[Tersoff (force field)] ordered Ge0.375Si0.625 (space group Cmm2), ε = +1.6% along [010], all other strain components zero: energy relative to the unstrained cell = 2.925 meV/atom, uniaxial stress, positive in tension = 2.721 GPa
[LDA] InGa2AsSb2 (space group Cm), under uniaxial strain of +2.4% in the [100] direction: energy relative to the unstrained cell = 4.637 meV/atom, uniaxial stress, positive in tension = 2.232 GPa
[PBE+SOC] rock-salt SnTe (space group Fm-3m), +2% biaxial strain in the (110) plane, other dimensions held: energy relative to the unstrained cell = 7.475 meV/atom, mean in-plane stress, positive in tension = 1.674 GPa
[GGA-PBEsol] NbP (space group I41md), ε_biax = +1.6% in the (001) plane, all other strains zero: energy relative to the unstrained cell = 11.87 meV/atom, mean in-plane stress, positive in tension = 7.752 GPa